According to r2SCAN, the (11-21) surface of WCo3 (P-6m2) has a surface energy σ of 2.19 J/m².
According to r2SCAN+U, chromia (P321) has a shear modulus G of 121 GPa and an E of 308 GPa. In experiments on Cr2O3 (R-3c), the Young's modulus is 276 GPa (probably elevated). In experiments on Cr2O3 (α-Al2O3 type (trigonal), R-3c), the shear modulus is 123.2 GPa (single crystal, 293 K, Hill average, ultrasonic pulse).
According to r2SCAN, Sn5C (P2/m) has an enthalpy of formation of 0.08 eV atom⁻¹.
According to r2SCAN+rVV10, MgSb2SiTe6 (P-3) has an enthalpy of formation of -0.25 eV atom⁻¹.
According to r2SCAN+U, Fe3TiO5F3 (Pm) has a spin-spiral stabilization energy relative to the most stable collinear configuration of 1.4 meV per magnetic atom, a spin rotation per unit length along the spiral propagation direction of 201 ° per nm, a spin-spiral period of 18 Å and a canting angle from collinear alignment of the spin spiral's closest spins that rotate relative to each other of 61 degrees.
At the r2SCAN level, BaMn3RuF11 (P6_3) shows a bulk modulus of 63 GPa.
According to r2SCAN+rVV10, RhSiSb (P1) has a D_calc of 7.35 g/cm3, an energy relative to competing phases of 116 meV/atom, an E_coh of 4.94 eV atom⁻¹ and a DOS at E_F of 0.39 per eV per atom.
At the r2SCAN+U+rVV10 level, Cr2Ge3O10 (Cm) shows an enthalpy of formation of -1.97 eV atom⁻¹.